First-principles data

[PBE] Pd2InSb in Pmma, (100) surface, 10.5 Å film: average DOS within approximately ±0.2 eV of the Fermi level = 0.328 states/eV per atom
[LDA] TiNbC2(10-10) surface in R-3m, 4.5 Å film: average DOS within approximately ±0.2 eV of the Fermi level = 0.724 states/eV per atom
[PBEsol] Sn3H, sheet (remark: doubtful): average DOS within approximately ±0.2 eV of the Fermi level = 0.016 states/eV per atom
[LDA] HfTi2N3 in P-3m1: average DOS within approximately ±0.2 eV of the Fermi level = 0.341 states/eV per atom
[PBE] CePtSi2 in Cmcm (remark: doubtful): average DOS within approximately ±0.2 eV of the Fermi level = 1.305 states/eV per atom
[optB88-vdW] L12 TaIr3: average DOS within approximately ±0.2 eV of the Fermi level = 0.376 states/eV per atom, average vF = 6.116 10⁵ m/s
[vdW-DF-C09] MoP(11-20) surface in P-6m2, 9.6 Å film: average DOS within approximately ±0.2 eV of the Fermi level = 0.898 states/eV per atom
[PBE] B2 NiMn in Pm-3m, (110) surface, 6.1 Å film: average DOS within approximately ±0.2 eV of the Fermi level = 0.780 states/eV per atom, electron spin polarization in an energy window around EF = -14.54 %, largest local magnetic moment (spin contribution) = 3.568 μ_B